Computed values

When Co(H2PO2)Cl·H2O in No. 61 is calculated with r2SCAN+rVV10, the calculated band-gap energy is 1.80 eV.
We ran r2SCAN on Ta2Nb3C4P in No. 166 (non-spin-polarized) and found that its calculated band-gap energy is 0.00 eV.
We ran HSE06 on potassium molybdenum oxide (K2MoO4) in No. 12 and found that its calculated band-gap energy is 6.02 eV.
We ran an optimally tuned hybrid with spin-orbit coupling on CaBi2Ta2O9 in Cmc21 and found that its calculated band-gap energy is 4.60 eV.
We ran HSE06 on AgInGeS4 in I-4 and found that its calculated band-gap energy is 2.01 eV.
We ran r2SCANh on scandium gallium aluminum arsenide (ScGa15Al16As32) in No. 121 and found that its calculated band-gap energy is 1.98 eV.
When Zn2GaPN4 in No. 82 is calculated with HSEsol, the calculated band-gap energy is 4.00 eV.
We ran G0W0 with spin-orbit coupling on silver mercury indium telluride (Ag3Hg2In3Te8) in No. 81 and found that its calculated band-gap energy is 0.39 eV.
We ran r2SCAN+rVV10 on cesium platinum selenide (Cs2PtSe2) in No. 71 and found that its calculated band-gap energy is 1.25 eV.
We ran HSE06 on zirconium titanium nitride (ZrTi2N4) in No. 63 and found that its calculated band-gap energy is 0.00 eV.
When Ca2YW2O8(AsO4) in No. 88 is calculated with HSE06, the calculated band-gap energy is 5.54 eV.
When Ca7Mg4PdO12 in P3m1 is calculated with PBE0, the calculated band-gap energy is 3.73 eV.